First-principles data

Formula, Symmetry, Case, Functional, Separation of the neighboring molybdenum atoms pulled apart most under tensile loading to 12.5% strain [angstrom], Separation of the neighboring molybdenum atoms pulled apart most under tensile loading to 13.8% strain [angstrom], Separation of the neighboring molybdenum atoms pulled apart most under tensile loading to 15% strain [angstrom]
molybdenum, "Im-3m, No. 229", "ordered Re-for-Mo substitution (1 per 16 Mo sites), Mo15Re cell in Pm-3m, no net charge, uniaxial-stress tension in [100], other stress components zero", r²SCAN, 3.571, 3.613, 3.663